Computed values

At the r2SCAN meta-GGA level, a (01-18)-oriented Er<sub>4</sub>S<sub>3</sub> surface (R-3m, No. 166) (remark: on (01−18), with the saddle 0.10 eV below the gas) shows a r2SCAN H<sub>2</sub>(g) dissociative chemisorption barrier of 0 eV.
According to r2SCAN meta-GGA, a (001)-oriented MnFeAl<sub>4</sub> surface (P4/mmm, No. 123) (remark: on the first side of (001), next to Al) has a r2SCAN H<sub>2</sub>(g) dissociative chemisorption barrier of 0.41 eV, a DFT-r2SCAN energy of side-by-side H<sub>2</sub> dissociation products of -0.75 eV and a r²SCAN transition state energy for dissociative chemisorption of H<sub>2</sub> of 0.41 eV.
According to r2SCAN meta-GGA, a (001)-oriented CuIn<sub>2</sub>AsTe<sub>2</sub> surface (I-4m2, No. 119) (remark: on (001), next to Cu and Te) has a r2SCAN H<sub>2</sub>(g) dissociative chemisorption barrier of 1.859 eV, a DFT-r2SCAN energy of side-by-side H<sub>2</sub> dissociation products of 1.84 eV and a r²SCAN transition state energy for dissociative chemisorption of H<sub>2</sub> of 1.86 eV.
According to r2SCAN meta-GGA, a (121)-oriented Nb<sub>2</sub>NiSi<sub>2</sub> surface (Immm, No. 71) (remark: on (121), with the saddle 0.43 eV below the gas) has a r2SCAN H<sub>2</sub>(g) dissociative chemisorption barrier of 0 eV.
At the r2SCAN meta-GGA level, a (100)-oriented Cu<sub>3</sub>TiS<sub>4</sub> surface (P-43m, No. 215) (remark: on (100), next to Cu and S) shows a r2SCAN H<sub>2</sub>(g) dissociative chemisorption barrier of 0.52 eV, a ΔE‡_diss(H<sub>2</sub>*, r²SCAN) of 1.19 eV, a r²SCAN transition state energy for dissociative chemisorption of H<sub>2</sub> of 0.52 eV and a DFT-r2SCAN energy of side-by-side H<sub>2</sub> dissociation products of 0.19 eV.
At the r2SCAN meta-GGA level, the (001) surface of MnWN2 (Pbcm) (remark: on (001), with the saddle 0.41 eV below the gas) shows a r2SCAN H<sub>2</sub>(g) dissociative chemisorption barrier of 0 eV.
According to the study of a molecule's splitting in DFT (r2SCAN, on a path from the gas that only a learned potential relaxed), the (10-11) surface of GdB2 (P6/mmm) (remark: on (10−11)) has a r2SCAN H<sub>2</sub>(g) dissociative chemisorption barrier of 0 eV.
According to r2SCAN meta-GGA, a (11-20)-oriented Cd<sub>5</sub>Te<sub>4</sub>Se surface (P3m1, No. 156) (remark: on (11−20), next to Cd and Se) has a r2SCAN H<sub>2</sub>(g) dissociative chemisorption barrier of 1.321 eV, a DFT-r2SCAN energy of side-by-side H<sub>2</sub> dissociation products of 1.30 eV and a r²SCAN transition state energy for dissociative chemisorption of H<sub>2</sub> of 1.32 eV.
At the r2SCAN meta-GGA level, a (100)-oriented Sc<sub>3</sub>ZnO surface (Pm-3m, No. 221) (remark: on the Sc2O side of (100), with the saddle 0.14 eV below the gas) shows a r2SCAN H<sub>2</sub>(g) dissociative chemisorption barrier of 0 eV.
At the r2SCAN meta-GGA level, a (20-1)-oriented Sr<sub>2</sub>CuZn<sub>2</sub> surface (C2/m, No. 12) (remark: on (20−1), next to Sr) shows a r2SCAN H<sub>2</sub>(g) dissociative chemisorption barrier of 0.188 eV and a r²SCAN transition state energy for dissociative chemisorption of H<sub>2</sub> of 0.19 eV.
At the r2SCAN meta-GGA level, a (010)-oriented Ba<sub>2</sub>CuSn<sub>3</sub> surface (Fmmm, No. 69) (remark: on (010), next to Ba and Sn) shows a r2SCAN H<sub>2</sub>(g) dissociative chemisorption barrier of 0.03 eV, a ΔE‡_diss(H<sub>2</sub>*, r²SCAN) of 0.18 eV, a r²SCAN transition state energy for dissociative chemisorption of H<sub>2</sub> of 0.03 eV and a DFT-r2SCAN energy of side-by-side H<sub>2</sub> dissociation products of -0.30 eV.
According to r2SCAN meta-GGA, a Ni₃ZnB₂(001) slab (C2/m) (remark: on (001), nearest to Ni) has a r2SCAN H<sub>2</sub>(g) dissociative chemisorption barrier of 0.49 eV and a r²SCAN transition state energy for dissociative chemisorption of H<sub>2</sub> of 0.49 eV.
According to r2SCAN meta-GGA, a (010)-oriented HfSnO<sub>4</sub> surface (P2/c, No. 13) (remark: on (010), nearest to O and Sn) has a r2SCAN H<sub>2</sub>(g) dissociative chemisorption barrier of 0.457 eV, a ΔE‡_diss(H<sub>2</sub>*, r²SCAN) of 0.56 eV, a r²SCAN transition state energy for dissociative chemisorption of H<sub>2</sub> of 0.46 eV and a DFT-r2SCAN energy of side-by-side H<sub>2</sub> dissociation products of -0.18 eV.
According to r2SCAN meta-GGA, a (100)-oriented Ag<sub>2</sub>CdGeTe<sub>2</sub>S<sub>2</sub> surface (C2, No. 5) (remark: on (100), next to Ag and S) has a r2SCAN H<sub>2</sub>(g) dissociative chemisorption barrier of 1.489 eV, a DFT-r2SCAN energy of side-by-side H<sub>2</sub> dissociation products of 1.28 eV and a r²SCAN transition state energy for dissociative chemisorption of H<sub>2</sub> of 1.49 eV.
At the r2SCAN meta-GGA level, a (112)-oriented BaAgTl<sub>3</sub> surface (I4mm, No. 107) (remark: on the Tl side of (112), next to Ba and Tl) shows a r2SCAN H<sub>2</sub>(g) dissociative chemisorption barrier of 0.796 eV.
According to r2SCAN meta-GGA, the (130) surface of Y6SnS4 (Cmcm) (remark: on (130), with the saddle 0.13 eV below the gas) has a r2SCAN H<sub>2</sub>(g) dissociative chemisorption barrier of 0 eV.